Calculated properties

SnBeAg₂Se₄ in I4̄2m, (110) surface / r²SCAN+rVV10 (remark: may be polar) / surface energy σ 0.50 J/m2